DFT results

Compound & Symmetry & Functional & Imaginary part of the dielectric constant due to interband transitions at 3 eV & Imaginary part of the dielectric constant due to interband transitions at 5 eV \\
\hline
Au$_{6}$SrGe$_{2}$ & C2/m & r²SCAN & 10 & 5.6 \\